Computed values

* OH-terminated amorphous HfO2 (6.7 OH nm⁻²), N atom (bonded to 2 H and C, and to Hf of the surface; donating an H bond to O) of intact adsorbed aniline, coverage 0.84 per nm²: HSE06 ΔSCF on r²SCAN+rVV10 geometries (remark: its lab check passed, but had no case like this; one small patch, and a learned potential made the glass) N 1s XPS binding energy referred to the vacuum level of the surface before adsorption and calibrated to a single measured peak 404.38 eV